Calculated properties

According to r²SCAN, Ga substituting for Ge in Ge₃O₈Si (space group No. 148) (substituted fraction x = 1/6) has a total magnetization of the cell of 1 Bohr magnetons and a largest local magnetic moment (spin contribution) of 0.088 Bohr magnetons.
At the r²SCAN level, F substituting for O (3-fold site) in BiNaO₆Ti₂ (space group No. 12) (substituted fraction x = 1/18) shows a total magnetization of the cell of 1 Bohr magnetons and a largest local magnetic moment (spin contribution) of 0.117 Bohr magnetons.
At the GGA-PBE level, a neutral La-site vacancy (site 5 of 5) in La₅O₉Y (space group No. 156) (45-atom supercell) shows a total magnetization of the cell of 3 Bohr magnetons and a largest local magnetic moment (spin contribution) of 0.256 Bohr magnetons.
At the r²SCAN level, Sb substituting for Si (site 1 of 2) in GeN₄Si₂ (space group No. 11) (with 25% antimony) shows a total magnetization of the cell of 1 Bohr magnetons and a largest local magnetic moment (spin contribution) of 0.301 Bohr magnetons.
According to GGA-PBEsol, Se substituting for Cl in Cl₄K₂Pt (space group No. 123) (substituted fraction x = 1/16) has a total magnetization of the cell of 1 Bohr magnetons and a largest local magnetic moment (spin contribution) of 0.345 Bohr magnetons.
At the GGA-PBEsol level, a neutral C-site vacancy in CSi (space group No. 160) (biaxially strained by +2% in the (111) plane, cell of 54 atoms) (remark: doubtful) shows a total magnetization of the cell of 0.218 Bohr magnetons and a largest local magnetic moment (spin contribution) of 0.018 Bohr magnetons.
According to DFT-LDA, Bi substituting for S (site 1 of 3) in S₃Se₅W₄ (space group No. 8) (substituted fraction x = 1/6) (remark: doubtful: the moment doesn't fit the electron count, so bands are partly filled on this k-mesh) has a total magnetization of the cell of 0.735 Bohr magnetons and a largest local magnetic moment (spin contribution) of 0.104 Bohr magnetons.
At the mBJ level, a neutral interstitial Li atom in BN (space group No. 187) (48-atom supercell) (remark: doubtful) shows a total magnetization of the cell of 1 Bohr magnetons and a largest local magnetic moment (spin contribution) of 0.345 Bohr magnetons.
According to GGA-PBEsol, a neutral Zn-site vacancy (site 2 of 6) in S₂SeZn₃ (space group No. 156) (36-atom supercell) (remark: doubtful) has a total magnetization of the cell of 0.170 Bohr magnetons and a largest local magnetic moment (spin contribution) of 0.023 Bohr magnetons.
According to RPBE, a neutral Al-site vacancy in Al₂MnO₄ spinel (space group No. 227) (28-atom supercell) (remark: doubtful) has a total magnetization of the cell of 0.000 Bohr magnetons and a largest local magnetic moment (spin contribution) of 3.972 Bohr magnetons.
At the GGA-PBE level, C substituting for N in ClNSr₂ (space group No. 166) (substituted fraction x = 1/7) shows a total magnetization of the cell of 0.999 Bohr magnetons and a largest local magnetic moment (spin contribution) of 0.311 Bohr magnetons.
At the r²SCAN level, Zn substituting for Ga in F₄GaK (space group No. 119) (substituted fraction x = 1/5) shows a total magnetization of the cell of 1 Bohr magnetons and a largest local magnetic moment (spin contribution) of 0.249 Bohr magnetons.
At the GGA-PBEsol level, Nb substituting for Hf in Zr2HfSiO8 (space group Cmmm) (1 in 4) shows a total magnetization of the cell of 0.998 Bohr magnetons and a largest local magnetic moment (spin contribution) of 0.751 Bohr magnetons.
According to DFT-LDA, a neutral N vacancy (next to 1 Si) in ZnSiN2 (space group P3m1) (under -0.75% of biaxial strain in the (0001) plane (on the ordered crystal's own axes), 36-atom cell) has a total magnetization of the cell of 0.969 Bohr magnetons and a largest local magnetic moment (spin contribution) of 0.272 Bohr magnetons.
According to vdW-DF-cx, a neutral K-site vacancy in F₆GeK₂ (space group No. 147) (27-atom supercell) has a total magnetization of the cell of 1 Bohr magnetons and a largest local magnetic moment (spin contribution) of 0.076 Bohr magnetons.
At the PBE+D3 level, As substituting for Ge (site 3 of 3) in a sheet of GeP (substituted fraction x = 1/18) shows a total magnetization of the cell of 1 Bohr magnetons and a largest local magnetic moment (spin contribution) of 0.202 Bohr magnetons.